r2SCAN+D4 gives CsNa2BiBr6 in R3 a cell volume per atom of 35 A^3/atom.
DFT-r2SCAN gives NaMoAl2F6 in Fm-3m an average electron effective mass of 0.49 m_0.
PET-OMat-S (machine-learned potential) predicts that BaCaMg in I4mm (+2% equibiaxial strain in (110), other strain components zero) has a frequency of the lowest Γ-point optical mode (negative values denote imaginary frequencies) of 81.00 cm⁻¹.
rev-vdW-DF2 predicts that WRuCu2 in Amm2 has an electronic density of states near the Fermi level (within about 0.2 eV) of 0.674 states/eV per atom.